## amorphous InGaZn₄O₇ capped with amorphous Al₂O₃, O vacancy with 2 N in place of 2 O beside it (charge +2; 1.2 Å into the amorphous Al2O3 from the interface; nearest its centre are Al at 1.3 Å, N at 1.6 Å and N at 1.8 Å) in a stack
PBEsol on HSE06 geometries results
remark: atoms' shifts narrowly missed their lab check; one small model of the interface; includes a wider rearrangement of the stack
defect-induced initial-state ΔE_B(O 1s) for one atom at a distance of 4.4 Å from the defect center: 0.27 eV